Computed values

crystal & system & theory & remark & result \\
\hline
gaseous GaH3(AsH3) & name: (arsine)trihydridogallium & ωB97M-V//ωB97X-D3(BJ) & - & As 4p contribution to the orbital occupied by the extra electron in the fragmented anion 65 %; H 1s contribution to the orbital occupied by the extra electron in the fragmented anion 18 %; Ga 4p contribution to the orbital occupied by the extra electron in the fragmented anion 13 %; root-mean-square radius of the orbital occupied by the excess electron in the dissociated anion 2.3 Å \\
Ru(0001) clean surface & reaction Ru(dmbd)(CO)3 → C9H9O3Ru* + H* (dissociative adsorption; dmbd = 2,3-dimethylbutadiene), 1.01 nm² slab cell & r2SCAN+rVV10 & - & TS bond length of the H–C bond that is cleaved 1.56 Å; lower bound on the magnitude of the imaginary frequency at the transition state 932 cm-1 \\
MFM capacitor at V = 0 (film: Pca21 HfO2 (001), both electrodes: IrO2 (100) with O termination) & 8 cation planes thick, rutile IrO2 strained to fit the film, abrupt single-domain model, polarization counted from cubic fluorite, planes counted from the interface that the polarization points away from & r2SCAN+rVV10 & not checked against measurements; the electrode is strained by up to 5.1%; the film became distorted at an interface & N(E_F) in cation plane 7 0.0030 per eV per cation; N(E_F) in cation plane 8 0.055 per eV per cation \\
pre-reaction complex for MoO2Br2 + B(OH)(OSiH3)2 → MoO(OB(OSiH3)2)(OH)Br2 in the gas phase & singlet; second reactant: a molecular model of boron's hydroxyl; surface modeled: silica & PW6B95-D3(BJ)//ωB97X-D3(BJ) & not checked against measurements & relative enthalpy ΔH at 298 K (isolated reactants taken as zero) -28.8 kJ/mol \\
electron-induced cleavage of a free Cu(OH)2 molecule into neutral Cu(OH), the OH⁺ fragment ion and 2 outgoing electrons & - & ωB97M-V//ωB97X-D3(BJ) & not checked against measurements; the double hybrid and the other functionals disagree & thermochemical threshold at 0 K 15.92 eV \\
NiAl (CsCl structure) Σ3 (112)[1-10] STGB containing Co substituted for Ni & areal solute density 2.49 atoms/nm² & LDA + Landauer transport & the same calculation in r2SCAN missed its lab check on pure metals' clean boundaries; the solute hardly binds there; the solute's site lies off the boundary plane; what a magnetic solute adds depends strongly on the functional; the functionals differ on the solute's moment; may not be converged; its magnetic state is unsure & excess specific resistance relative to the clean boundary 0.072 fΩ m²; resistance-area product 0.346 fΩ m²; electron reflection coefficient R (mean) 26.7 %; Landauer conductance per unit cross-sectional area 0.7708 ×10¹⁵ S/m² \\
the gas-phase dissociation ZrMe(OMe) → ZrMe + OCH3 & - & PBE0-D3(BJ)//ωB97X-D3(BJ) & not checked against measurements; a ground state's spin is unsure & bond dissociation energy (BDE) at 0 K 4.94 eV \\
Mn at the Σ5 (310)[001] symmetric tilt grain boundary in bcc Mo & one solute atom per 0.78 nm² & RPBE & the same calculation in r2SCAN missed its lab check & ΔE_seg for the most stable segregation site, bulk Mo substitutional reference (negative = attractive) -0.26 eV \\